DFT results

According to PBE0-D3(BJ), the gas-phase reaction TiCl3(OMe) → TiHCl3 + HCHO has a magnitude of the imaginary frequency at the transition state of 320 cm-1, a r‡(C···H), breaking of 2.241 Å, a r‡(Ti···O), breaking of 2.200 Å and a Ti···H separation in the TS structure for the nascent bond of 1.697 Å.